Simulation summary

compound, symmetry, system, functional, total magnetic moment per atom [Bohr magnetons per atom]
MnHfSb2, P-3m1, "(10-10) surface, 10.3 Å film", HSE12, 1.12
PuMn2Si2, I4/mmm, -, r²SCAN, 1.76
Fe₂VNb, No. 123, -, r2SCAN-L, 0.17
Sm2O3, P-3m1, "(0001) surface, 11.5 Å film", PBEsol, 2.00
CrAgSrTe₃, No. 11, "(001) face, 9.4 Å thin film", optB88-vdW, 0.51
WFeIr2, I4/mmm, -, mBEEF, 0.66
CrSb3Se8, R-3m, -, HSE06, 0.23
MnInAl₂Zn₂S₈, No. 12, -, r²SCAN, 0.29